[HSE06 ΔSCF on r²SCAN+rVV10 geometries] fluorinated monoclinic HfO2(-111) surface (18.3 F/nm²), surface Hf atom (bonded to 3 O and 4 F, and to O of the adsorbate; 2.2 Å below the adsorbate-free surface's top heavy atom) beside intact adsorbed RuO4, at a coverage of 0.76/nm² (remark: its lab check passed, but had no case like this; the surface is metastable, as it has a lower form; its calibration, in a metal, may not carry over; a bond of the surface opens; less sure for a transition metal in a compound): Hf 4f7/2 XPS binding energy referred to the vacuum level of the surface before adsorption and calibrated to a single measured peak = 24.95 eV